DFT results

Task: estimate the r2SCAN result for a Zn atom (bonded to 4 O; 2.50 Å from the defect) at interstitial H (charge +1; as a hydroxyl; nearest metals Ga at 2.5 Å, Zn at 2.5 Å, In at 3.0 Å, Ga at 3.4 Å and In at 3.4 Å) in amorphous oxide with a metal composition of In:Ga:Zn = 1:4:1 (remark: such values missed their lab check; a learned potential made the glass).
Answer: electric quadrupole interaction constant C_Q(⁶⁷Zn) 22.9 MHz and η (EFG) 0.25

Q: What does RPBE give for TaC (Fm-3m, cubic) (under [100] uniaxial tensile stress) (remark: not checked against measurements; in r2SCAN an instability sets in before the peak)?
A: The engineering tensile strain at peak stress is 15 %.

Task: estimate the r²SCAN + a wind-force scattering model result for the migration of a substitutional W impurity atom into a neighboring V_Ru in Ru (P6_3/mmc, hexagonal) (jump vector (1, 1, 0) in fractional coordinates, jump length 2.7 Å) (remark: this method missed its lab check; its sign is often wrong in transition metals).
Answer: electron-wind coefficient K = Z*_wind ρ for current along the jump (negative for a push along the electron flow) 151 uOhm cm

Task: estimate the r2SCAN result for an In atom (bonded to 5 O and 1 H; to 6 O without the defect; 1.99 Å from the defect) at an O vacancy holding one H (charge +1; as H on metal; the missing O was bonded to 2 In and 2 Zn; nearest metals Zn at 1.8 Å, In at 2.1 Å, In at 2.3 Å, Zn at 2.5 Å and In at 3.1 Å) in amorphous oxide with a metal composition of In:Ga:Zn = 1:1:2 (remark: not checked against measurements; a learned potential made the glass; without the cell's charged background, about 0.2 eV higher per unit of positive charge; with the core hole its sign may differ).
Answer: initial-state ΔBE(In 1s) vs. the In mean in the defect-free film 0.35 eV and initial-state In 1s core-level binding energy shift relative to the same atom in the defect-free structure 0.23 eV

Task: estimate the RPBE//rev-vdW-DF2 result for Al(C2H5) on the Al/Co-terminated (110) surface of CoAl (remark: the same calculation in rev-vdW-DF2 missed its lab check).
Answer: formation energy with Al(s), CH4(g) and H2(g) as reference states 0.31 eV

Q: What does r²SCAN + T-matrix and Boltzmann transport give for interstitial O (O_i) in cubic BAs (F-43m, cubic) (neutral point defects, number density 1·10²⁰ cm⁻³) (remark: this method missed its lab check; rough, as an atom is too loosely held to be harmonic)?
A: The κ_lat at room temperature with defect-induced IFC changes alone (defect mass set to zero) is 209 W/m-K.

Task: estimate the HSE06-D3(BJ)//r²SCAN+rVV10 with a ωB97M-V cluster correction result for the etch step (*O)Si(OH)3 + HF(g) → *OH + SiF(OH)3(g) (HF breaking the last Si-O back bond; once the site has reacted with 2 H2O) on SiO2(101) surface in the α-cristobalite phase with a silanol number of 4.9 OH/nm² (single silanols) (1.63 nm² surface cell) (remark: r2SCAN+rVV10 missed its lab check on barriers).
Answer: reaction barrier measured from the adsorbed initial state 1.61 eV, transition-state energy relative to the separated reactants 0.90 eV and ΔE‡_rev (adsorbed products → TS) 1.73 eV

Task: estimate the PBE0-D3(BJ)//ωB97X-D3(BJ) result for the LiF + LiF fragmentation channel of gas-phase (LiF)2 (remark: not checked against measurements).
Answer: bond strength (BDE, 0 K) 2.58 eV

Task: estimate the RPBE on rescaled r²SCAN geometries result for cleavage along a (111) plane decorated with H interstitials in Cu (Fm-3m, cubic) (hydrogen sheet concentration 6.03/nm², equivalent to 1 in every 3 primitive planar cells, neutral supercell, split at an interlayer distance of 2.06 Å) (remark: not checked against measurements).
Answer: rigid ΔW_sep per H atom (doped minus pure crystal) -0.51 eV, critical stress σc for rigid cleavage, estimated at the r²SCAN peak-stress opening 15.5 GPa and estimated change in peak cohesive stress (σ_max − σ_max,pure)/σ_max,pure at the r2SCAN peak-traction opening -10.1 %

Task: estimate the HSE06 on r²SCAN geometries result for an O atom (bonded to 3 In and 1 Ga; 3.33 Å from the defect) at interstitial H (charge +1; as a hydroxyl; nearest metals In at 2.6 Å, Ga at 2.6 Å, In at 2.7 Å, Ga at 2.8 Å and In at 2.8 Å) in amorphous oxide with a metal composition of In:Ga:Zn = 2:1:1 (remark: such values missed their lab check; a learned potential made the glass; the sign means little, as η is near 1).
Answer: ¹⁷O NMR quadrupolar coupling parameter C_Q -1.57 MHz

Q: What does scalar-relativistic PBE0 give for a neutral Ba atom interacting with a second neutral Ba atom in vacuum (spin treatment: unrestricted, state: lowest found) (remark: unlike r2SCAN's)?
A: The number of unpaired electrons (nα − nβ) at r = 0.35 Å is 2, the number of unpaired electrons (nα − nβ) at r = 0.7 Å is 2, the number of unpaired electrons (nα − nβ) at r = 1.3 Å is 2 and the number of unpaired electrons (nα − nβ) at r = 1.6 Å is 2.

Task: estimate the CCSD(T)//ωB97X-D3(BJ) result for the dissociation of gas-phase NFBr2 on electron capture into neutral Br and a loose fragment complex of overall formula NFBr⁻ (remark: not checked against measurements).
Answer: thermochemical threshold at 0 K -0.78 eV